First-principles data

Formula & Symmetry & Functional & Remark & Top optical phonon [cm⁻¹] \\
\hline
Cd2 Ga1 Na1 O4 & I$\bar{4}$2m & MACE-MPA-0 (machine-learned potential) & without LO-TO splitting & 589 \\
Ir1 K1 Se2 & R$\bar{3}$m & MACE-MPA-0 (machine-learned potential) & without LO-TO splitting & 201 \\
Cu1 In1 Mg1 Ni1 & F$\bar{4}$3m & PET-OMat-S (machine-learned potential) & without LO-TO splitting & 258 \\
Cd1 Se1 Te4 Zn4 & Imm2 & SevenNet-l3i5 (machine-learned potential) & without LO-TO splitting & 195 \\
B1 Be2 H2 K1 O3 & R32 & SevenNet-l3i5 (machine-learned potential) & doubtful: it relaxed to a cell whose proportions differ from the given one's by over 8%; without LO-TO splitting & 2060 \\
Hf2 Mg1 Pt4 Zn1 & R$\bar{3}$m & hybrid DFT (HSE06) & without LO-TO splitting & 280 \\
Cr4 Mo1 & R$\bar{3}$m & PET-OMat-S (machine-learned potential) & without LO-TO splitting & 290 \\
Bi5 In1 Sr2 & Cmmm & HSE03 & without LO-TO splitting & 129 \\
Ag2 Cd1 S2 Se2 Si1 & C2 & DFT-PBEsol & without LO-TO splitting & 486 \\
Ga1 Pt1 Zr4 & I422 & PET-OMAD-S (machine-learned potential) & without LO-TO splitting & 232 \\
Ba2 H2 S1 & I4/mmm & DFT-PBEsol & without LO-TO splitting & 897 \\
As1 Ca1 F1 & Cmcm & SevenNet-l3i5 (machine-learned potential) & doubtful: it relaxed to a cell whose proportions differ from the given one's by over 8%; without LO-TO splitting & 288 \\
W1 Zr6 & R$\bar{3}$ & EAM (force field) & without LO-TO splitting & 204 \\
Nb2 Ru3 Ti3 & Cmmm & PET-OMat-S (machine-learned potential) & without LO-TO splitting & 277 \\
Cu1 Ge1 Pd2 & Fm$\bar{3}$m & BEEF-vdW & without LO-TO splitting & 177 \\
Co4Ag3 & I4/mmm & SevenNet-l3i5 (machine-learned potential) & without LO-TO splitting & 255 \\